DFT results

formula & case & functional & remark & energy of the crystal that it was cut from relative to the bulk monoclinic (P21/c) phase [meV per cation] \\
\hline
free-standing (101) slab of polar orthorhombic (Pca21) ZrO2 with 8 cation layers & polar axis c, with 1 × (O replaced by 2 F) on each face per 37 Å² cell, faces named by its polarization as cut & LDA on r2SCAN+rVV10 geometries & not checked against measurements & 40.1 \\
a free-standing (001) film of 3 cation layers cut from tetragonal (P42/nmc) HfO2 & indexed on a 3.6 × 3.6 × 5.2 Å cell, bare, held to its symmetry & one-shot HSE06 on r2SCAN+rVV10 orbitals and geometries & not checked against measurements & 155.5 \\
vacuum-separated Hf0.5Zr0.5O2 (110) slab containing 4 cation planes and constructed from the tetragonal structure (space group P42/nmc) & indexed on a 3.6 × 3.6 × 5.2 Å cell, Hf and Zr in alternate planes, in-plane lattice relaxed, with areas as cut, bare, held to its symmetry & PBEsol on r2SCAN+rVV10 geometries & not checked against measurements & 106.6 \\